Calculated properties

CdBeO2 (I-42d)
functional: PET-OMat-S+D3(BJ) (machine-learned potential)
mean atomic volume: 10.5 Å³ per atom

Ta2NbW3Al2 (C2)
functional: DFT (PBEsol)
mean atomic volume: 16.1 Å³ per atom

MoBaF6 (R-3)
functional: DFT (PBEsol)
mean atomic volume: 23.0 Å³ per atom

La4Ir8Si7Ge (I-42m)
functional: PET-MAD-S 1.6 (machine-learned potential)
mean atomic volume: 17.7 Å³ per atom